r²SCAN+rVV10 on r²SCAN geometries gives cleavage fracture on a (111) plane decorated with Re_Rh substitutional defects in Rh [Fm-3m] (1 Re per 4 primitive in-plane unit cells (planar density 4.0 × 10¹⁴ cm⁻²), electrically neutral cell, fracture plane between layers initially 2.19 Å apart) (remark: not checked against measurements; r2SCAN probably overstates the clean faces' magnetism) a change in the work of rigid separation from the pure host value, per rhenium atom of 0.69 eV, a peak cohesive stress in unrelaxed cleavage, approximated by the stress at r2SCAN's peak-stress opening of 40.2 GPa and an estimated change in peak cohesive stress (σ_max − σ_max,pure)/σ_max,pure at the r2SCAN peak-traction opening of 8.3 %.

r²SCAN gives cleavage fracture on a (111) plane decorated with Re_Ir substitutional defects in Ir [Fm-3m] (1 Re per 4 primitive in-plane unit cells (planar density 3.91 × 10¹⁴ cm⁻²), electrically neutral cell, fracture plane between layers initially 2.22 Å apart) (remark: not checked against measurements) a change in the work of rigid separation from the pure host value, per rhenium atom of 0.53 eV, a theoretical cohesive strength for rigid-block separation of 44.8 GPa and a peak traction change Δσ_max/σ_max,0 relative to the pure crystal of 5.4 %.